HSE06+BSE predicts that ZrO2 (P4/nbm) has a refractive index at 589 nm with excitons of 2.373. In experiments on ZrO2 (phase not stated), the refractive index is 2.2 (mean index).
hybrid DFT (HSE06) predicts that Rh3PtAl4 (Pmmm) has a calculated band gap of 0.0 eV.
DFT (r2SCAN) gives Ta3Ag2 (I4/mmm) a volume of 18 Å³ per atom.
hybrid DFT (HSE06) gives arsenic incorporated on the tin sublattice (site 3 of 6) in ordered Si0.5Sn0.5 (Pm) (1-in-12 replacement) (remark: doubtful) a substitution energy of -0.1 eV.
DFT (PBEsol) gives a neutral vacancy on the niobium sublattice in L21 NbNi2Sn (32 atoms per supercell, pure elements as reference) a formation energy of 0.4 eV.
HISS predicts that palladium incorporated on the rhodium sublattice (site 1 of 2) in RuRh4Pt7 (P-3m1) (Pd doping level: 25%) has a density of states within about 0.4 eV of the Fermi level of 0.974 states/eV per atom.
r²SCAN+SOC predicts that PtPd5GeSi2(010) (Amm2) (5.6 Å thick film) has a density of states within about 0.2 eV of the Fermi level of 0.256 states/eV per atom.
hybrid DFT (HSE06) predicts that lead incorporated on the arsenic sublattice (5-fold site) in Ba2Ag4SbAs3 (C222) (1-in-9 replacement) has a density of states within about 0.4 eV of the Fermi level of 0.287 states/eV per atom.
rev-vdW-DF2 predicts that ruthenium incorporated on the niobium sublattice in 2H-NbS2 (1-in-8 replacement) has a density of states within about 0.4 eV of the Fermi level of 0.483 states/eV per atom.
DFT (r2SCAN) gives hafnium incorporated on the gold sublattice in purple gold (AuAl2) (1-in-16 replacement) a mean distance from the doped site to its 8 nearest neighbours of 2.880 Å and a change in volume per atom of 0.750 %.
GAM predicts that the (11-20) surface of ScZrSnC (P63mc) (5.0 Å film) has a density of states within about 0.2 eV of the Fermi level of 0.812 states/eV per atom.
DFT (LDA) gives PuOsB4(010) (Cmmm) (4.7 Å thick film) (remark: not the ground state) a work function of 3.5 eV.